Computed values

Formula; Space group; Case; Theory; Remark; Result
orthorhombic TlScZrSe5; Cmcm; antisite Tl on the Se sublattice; a hydrogen-like model (on r2SCAN+rVV10's band mass); a hydrogen-like estimate; "donor level below the CBM (HSE06) 0.03 eV; distance of the deepest charge transition level from the closer band edge, calculated with HSE06 0.03 eV"
cubic CrZr31N32; Pm-3m; -; r2SCAN meta-GGA; -; volume per atom 12 Å³ per atom
orthorhombic HfNiGe; Pnma; -; RPBE; −1.51 eV on another face; E_ads of CO (RPBE) -1.774 eV
triclinic Ca7CoNb8F48; P-1; -; r2SCAN meta-GGA; -; "ρ_calc 3.00 g/cm³; signed distance to the hull of all other phases (positive above) 48 meV atom⁻¹; crystal binding energy relative to isolated atoms 5.29 eV atom⁻¹"